When the gas-phase dissociation BuPO3H2 → CH2CH2P(O)(OH)2 + C2H5 (parent molecule: butylphosphonic acid) is calculated with CCSD(T)//ωB97X-D3(BJ) (remark: not checked against measurements), the 0 K bond dissociation energy is 3.76 eV.
We ran CCSD(T)//ωB97X-D3(BJ) on the gas-phase dissociative electron attachment e⁻ + SnMe2(OH) → SnMe(OH)⁻ + CH3 (remark: not checked against measurements) and found that its thermochemical threshold at 0 K is 0.60 eV.
We ran DFT (r2SCAN) on a Ga atom (bonded to 4 O and 1 H; to 4 O without the defect; 1.87 Å from the defect) at interstitial H (charge -1; as H on metal; nearest metals Ga at 1.9 Å, In at 1.9 Å, Ga at 3.2 Å, Ga at 3.2 Å and Ga at 3.4 Å) in amorphous-phase InGaZnO4 (remark: not checked against measurements; a learned potential made the glass; usually not the lowest form at this charge; includes a lasting rearrangement of the glass; without the cell's charged background, about 0.2 eV higher per unit of positive charge; with the core hole its sign may differ) and found that its initial-state Ga 1s core-level shift (CLS) from the mean Ga binding energy in the defect-free film is -0.09 eV and its Ga 1s binding energy shift in the initial-state approximation, relative to the same atom without the defect is -0.07 eV.
We ran LAK on r2SCAN geometries on ZnO (P63mc) with Sr on 6.25% of the Zn sites (2.6×10²¹ cm⁻³) (periodic array of neutral dopants, at the undoped r2SCAN lattice, no spin-orbit coupling) (remark: not checked against measurements) and found that its number of free carriers per dopant atom in the host bands is 0.00.